formula & symmetry & case & expt. & theory & remark & result \\
\hline
MnNi & Amm2 & under uniaxial strain of +2% in the [010] direction & - & optB88-vdW & - & highest spin moment of any atom 2.408 μ_B; strain energy per atom 1.597 meV per atom; uniaxial stress σ (positive in tension) 1.713 GPa \\
Pb2ZrTiO6 & P4/mmm & - & - & r²SCAN & doubtful: it includes the strain energy of another functional's geometry & heat of formation -2.64 eV/atom \\
Ni2AuIn3 & Cccm & - & - & LDA & - & average DOS within approximately ±0.4 eV of the Fermi level 0.448 states/eV per atom \\
GaAl4Sb5 & R3m & under biaxial strain of +1.5% in the (0001) plane, other dimensions fixed & Al0.8Ga0.2Sb (alloy, F-43m): band gap = 1.49 eV (300 K, cast ingot, p-type 8.6e17 to 2.8e18 cm-3, optical) & PBE & - & calculated minimum direct band gap 0.299 eV \\
SbVN2Cl2 & - & sheet, -0.8% biaxial strain in its plane & - & PBEsol & - & calculated band gap Eg 0.00 eV \\
LaZn3C2 & P6/mmm & - & - & r2SCAN+rVV10 & - & heat of formation 0.58 eV/atom \\
BaCr4O8 & R-3 & - & - & PBE+U & - & net spin moment 0.77 μB per atom \\
ReSSe & P3m1 & - & - & r2SCAN+rVV10 & - & atomic volume 19.1 Å³/atom \\
ilmenite-type MnNiO3 & R-3 & under uniaxial strain of +4.5% in the [1-100] direction & unstrained MnNiO3 (R-3): ordered moment = 2.2 μB (for Mn, neutron diffraction) & r²SCAN & not the ground state & highest spin moment of any atom 3.056 μ_B \\
Zr3Si3N8 & P-6 & at the lattice parameters of Ge3Si3N8 & - & HSE06@PBE & doubtful: a control may not isolate what it is meant to, or may not be quite as described & calculated minimum direct band gap 2.115 eV \\
Mn3Ni3AsP2 & P-6 & - & - & PBEsol & - & atomic volume 11.4 Å³/atom \\
SiO2 & I4/mmm & under an applied pressure of 9 GPa & - & PBEsol & - & volume change -6.117 % \\
Hf3ZrO8 & P1 & - & - & MS2 & - & calculated band gap Eg 4.10 eV \\
AgInCuSn & Pm & under uniaxial strain of -2% in the [001] direction & - & PBEsol & - & a-axis length 5.568 Å; b lattice parameter 4.244 Å; c-axis lattice parameter 6.581 Å; mass density 8.651 g cm⁻³; avg. NN distance rNN 2.697 Å; shortest Ag–neighbor distance in the first coordination shell 2.681 Å \\
NiPt3Si4 & Pm & +2% biaxial strain in the (100) plane & - & PBE & - & average DOS within approximately ±0.2 eV of the Fermi level 0.312 states/eV per atom; strain energy per atom 10.09 meV per atom; average in-plane stress (σxx + σyy)/2 (tensile > 0) 5.299 GPa \\
PbRuO4 & P-421m & -2% isotropic strain within the (100) plane & - & PBEsol & - & strain energy per atom 4.817 meV per atom; average in-plane stress (σxx + σyy)/2 (tensile > 0) -3.130 GPa \\